DD-r²SCANH with spin-orbit coupling run on trigonal MgSnI₄ (space group P3̄m1) finished: Eg^dir − Eg (DD-r2SCANH) = 0.09 eV
DD-r²SCANH with spin-orbit coupling run on rhombohedral Ca₅Cu₂Ga₂As₄S₂ (space group R3̄m) finished: Eg^dir − Eg (DD-r2SCANH) = 0.00 eV
DD-r²SCANH with spin-orbit coupling run on rhombohedral W₂O₃(BO₃)₂ (space group R3̄c) finished: Eg^dir − Eg (DD-r2SCANH) = 0.09 eV
DD-r²SCANH with spin-orbit coupling run on orthorhombic Rb₃BAs₂ (space group Immm) finished: Eg^dir − Eg (DD-r2SCANH) = 0.40 eV
DD-r²SCANH with spin-orbit coupling run on monoclinic Ca₂SnSe₃ (space group C2/c) finished: Eg^dir − Eg (DD-r2SCANH) = 0.00 eV
DD-r²SCANH run on tetragonal VBO₄ (space group I4̄) finished: Eg^dir − Eg (DD-r2SCANH) = 0.00 eV
DD-r²SCANH with spin-orbit coupling run on tetragonal CsK₂TlNbO₃F₃ (space group I4mm) finished: Eg^dir − Eg (DD-r2SCANH) = 0.99 eV
DD-r²SCANH with spin-orbit coupling run on chalcopyrite CaGeN₂ finished: Eg^dir − Eg (DD-r2SCANH) = 0.00 eV
DD-r²SCANH with spin-orbit coupling run on orthorhombic Na₅InO₄ (space group Pmmn) finished: Eg^dir − Eg (DD-r2SCANH) = 0.00 eV
DD-r²SCANH with spin-orbit coupling run on LaP3O9 (space group C2221) finished: Eg^dir − Eg (DD-r2SCANH) = 0.00 eV
DD-r²SCANH with spin-orbit coupling run on orthorhombic TiGeO₄ (space group Cmmm) finished: Eg^dir − Eg (DD-r2SCANH) = 0.00 eV
DD-r²SCANH with spin-orbit coupling run on Li2ZnGeSe2S2 (space group Pmn21) finished: Eg^dir − Eg (DD-r2SCANH) = 0.00 eV